DFT results

We ran HSE06-D3(BJ) on r2SCAN+rVV10 geometries on a parallel bilayer of GaSe-type AlSe on HfSe2 midway between AbC AbbA and AbC BccB stacking (sites lettered from the bottom, anions in capitals, strained to a common lattice) (remark: not checked against measurements) and found that its potential step (top vacuum minus bottom vacuum) is 40.4 mV.
When a parallel GaSe-type AlSe/ZrS₂ heterobilayer (AlSe on top) in AbC/BccB stacking (registry given bottom first, anions in caps, strained to a shared lattice constant a) is calculated with optB86b-vdW (remark: not checked against measurements), the potential step (top vacuum minus bottom vacuum) is 83.2 mV, the rigid-layer shear mode frequency is 13.5 cm-1 and the interlayer breathing frequency ωLB in the rigid-layer model is 34.5 cm-1.
We ran rev-vdW-DF2 on a PtSe₂-supported ZrSSe layer (Se-Zr-S bottom to top) in AbC BcA registry (registry given bottom first, anions in caps, strained to a shared lattice constant a) (remark: not checked against measurements) and found that its potential step (top vacuum minus bottom vacuum) is 12.4 mV, its rigid-layer shear mode frequency is 12.2 cm-1 and its interlayer breathing frequency ωLB in the rigid-layer model is 30.4 cm-1.
We ran HSE06-D3(BJ) on r2SCAN+rVV10 geometries on a 6-layer stack of BN in Ab Bc Ab Bc Ca Bc stacking (anion positions in capital letters, lowest atomic plane first) (remark: not checked against measurements) and found that its potential step (top vacuum minus bottom vacuum) is 119.1 mV and its perpendicular 2D polarization P⊥ (positive from bottom to top) is 1.055 pC/m.